First-principles data

We ran HSE on CuCd2AlSe4 (I-42m) and found that its computed band gap is 1.76 eV.